Calculated properties

Within PBEsol, Co2Cu5Ni in P2/m, #10 is found to have an alloy formation enthalpy from the R-3m parent compounds CoNi3 and CoCu3 of 19.08 meV/atom, a Poisson's ratio (Hill) of 0.322, an aggregate compressional wave velocity VP of 5.589 km s⁻¹, an aggregate shear-wave velocity VS of 2.861 km s⁻¹ and a Debye temperature derived from elastic moduli of 429.9 K.
CoCuNi2 in P2/m, #10 was studied in r²SCAN, where its alloy formation enthalpy from the R-3m parent compounds CoNi3 and CoCu3 equals 47.14 meV/atom, its Poisson's ratio (Hill) equals 0.320, its aggregate compressional wave velocity VP equals 5.805 km s⁻¹, its aggregate shear-wave velocity VS equals 2.986 km s⁻¹ and its Debye temperature derived from elastic moduli equals 450.4 K.